With PET-OMat-S (machine-learned potential), we obtain for HfNbV2C4 (#10) a GH of 167.4 GPa, an E_VRH of 412.5 GPa, a Poisson's ratio (Voigt–Reuss–Hill average) of 0.232, a polycrystalline longitudinal sound velocity of 7.578 km s⁻¹, an aggregate shear-wave velocity VS of 4.477 km s⁻¹ and an elastic Debye temperature θD of 675.0 K.
With DFT-r2SCAN, we obtain for LiVCoAl (#216) (-1.2% isotropic strain within the (001) plane) a lowest optical phonon frequency at Γ (imaginary shown as negative) of 241.4 cm⁻¹.
Calculations on K2CdSnBr6 (R3) with PET-MAD-S 1.6 (machine-learned potential) yield a second-order elastic constant C44 of 8.08 GPa, a Poisson's ratio (Voigt–Reuss–Hill average) of 0.359, a polycrystalline longitudinal sound velocity of 2.957 km s⁻¹, an aggregate shear-wave velocity VS of 1.386 km s⁻¹ and an elastic Debye temperature θD of 142.6 K.
With DFT-r2SCAN, we obtain for Ti3TaO (#221) a V/N of 14 Å3/atom.
With rMS-RPBEl, we obtain for V4WRu (#123) an electronic DOS in a window of about ±0.4 eV centered on the Fermi energy of 0.710 states/eV per atom.
Calculations on CdCuSb (#216) with DFT-r2SCAN yield an electronic DOS in a window of about ±0.2 eV centered on the Fermi energy of 0.279 states/eV per atom, a mean carrier speed at the Fermi energy of 8.360 10⁵ m/s, an orientationally averaged unscreened plasma frequency of 4.943 eV and a bulk resistivity × MFP, directional mean of 17.76 10⁻¹⁶ Ω m².
Calculations on BaNiSn3 (#107) ((001) biaxial strain, ε∥ = +2%, ε⊥ = 0) with DFT-HSE06 yield an electronic DOS in a window of about ±0.2 eV centered on the Fermi energy of 0.340 states/eV per atom, an energy relative to the unstrained structure of 9.048 meV/atom and an avg. in-plane stress (+ = tension) of 2.662 GPa.
With HISS, we obtain for VNi (P4/mmm) a lowest optical phonon frequency at Γ (imaginary shown as negative) of 200.2 cm⁻¹.
Calculations on ZrV4W (#216) with RPA@r2SCAN yield a formation energy of 0.0 eV/atom.
With DFT-PBEsol, we obtain for TiTaWAg (#99) (using the TiTaWRu cell parameters) a phonon-limited in-plane resistivity ρab at 300 K of 33.02 μΩ cm, a ρc (phonon-limited, 300 K) of 23.29 μΩ cm, an e-ph coupling constant of 0.699 and an electron mean free path at 300 K of 3.454 nm.
With DFT (LDA), we obtain for POFCl2 (P21/c) (at 4 GPa) a calculated minimum direct band gap of 5.259 eV.
Calculations on ordered Ta1.5Nb0.5Cr (#123) with DFT-r2SCAN yield a theoretical density of 12.96 g/cm^3, a nearest-neighbor distance averaged over all atoms of 2.695 Å, a lattice parameter along the a axis of 3.122 Å, a c lattice constant of 9.724 Å and an average Cr-site bond length (8 nearest neighbors) of 2.678 Å.